{"compound": "tetragonal SnS2", "space_group": "I-42d", "system": "Al dopant on a Sn site, 1 in every 10 substituted", "method": "PBEsol+D3", "remark": "doubtful: it includes the strain energy of another functional's geometry", "substitution energy [eV]": -0.9}
{"compound": "zircon-type LuVO4", "space_group": "I41/amd", "system": "S dopant on an O site, 1 in every 24 substituted", "method": "DFT (PBEsol)", "substitution energy [eV]": 3.9}
{"compound": "orthorhombic TaVWSi6(100)", "space_group": "Fmm2", "system": "9.1 Å thick film", "method": "DFT (r2SCAN)", "nearest-neighbor distance averaged over all atoms [Å]": 2.539, "film thickness measured between the outermost atomic centers [Å]": 6.993, "shortest nearest-neighbor distance [Å]": 2.477}
{"compound": "TiMo2TaSi4", "space_group": "Pmm2", "method": "HISS", "N(E) within ~0.4 eV of E_F [states/eV per atom]": 0.332}
{"compound": "hexagonal U2Co3Ge", "space_group": "P63/mmc", "method": "AM05", "remark": "doubtful", "atomic volume [Å³/atom]": 14}
{"compound": "trigonal TiTaW", "space_group": "P3m1", "system": "Mo dopant on a Ta site, 1 in every 9 substituted", "method": "DFT (PBEsol)", "substitution energy [eV]": -0.3}
{"compound": "LaSmN2", "space_group": "P4/mmm", "method": "DFT (PBEsol)", "atomic volume [Å³/atom]": 17}
{"compound": "TiVAl2", "space_group": "I4/mmm", "system": "(100) surface, 9.6 Å film", "method": "DFT (r2SCAN)", "N(E) within ~0.2 eV of E_F [states/eV per atom]": 0.734}
{"compound": "monoclinic HfPd5Cu2", "space_group": "C2/m", "method": "hybrid DFT (HSE06)", "N(E) within ~0.4 eV of E_F [states/eV per atom]": 0.205}
{"compound": "tetragonal Ba2AgZn3Sn4", "space_group": "P-4m2", "system": "neutral Sn-site vacancy (site 3 of 3), cell size N_atoms = 30", "method": "r²SCAN+SOC", "N(E) within ~0.4 eV of E_F [states/eV per atom]": 0.369}
{"compound": "cubic PdNiZnIn(110)", "space_group": "F-43m", "system": "10.9 Å thick film", "method": "GAM", "surface energy per unit area [J m-2]": 1.1}
{"compound": "trigonal CsPbBiCl6(11-20)", "space_group": "P312", "system": "14.6 Å thick film", "method": "DFT (PBEsol)", "surface energy per unit area [J m-2]": 0.2}